At the HSE06 level, MgYCu$_2$Ga$_2$ (No. 164) (constrained to the MgYIr$_2$Ga$_2$ lattice) shows an electronic DOS in a window of about ±0.2 eV centered on the Fermi energy of 0.403 states/eV per atom.
At the PBEsol level, TaAu$_3$Al$_2$ (No. 123) shows an electron-phonon resistivity at 300 K of 18.4 micro-ohm cm.
At the TM level, TiRu$_3$ (No. 221) shows an E$_{form}$ of -0.18 eV atom⁻¹.
At the HSE06 level, LaCuAl$_5$ (No. 123) shows an electronic DOS in a window of about ±0.2 eV centered on the Fermi energy of 0.288 states/eV per atom.